NiRb2As2 (space group Cmcm), element: Ni by r2SCAN+U+V → average linear-response Hubbard U (r2SCAN) 9.60 eV, average intersite interaction V with the ligands from r2SCAN linear-response theory 0.38 eV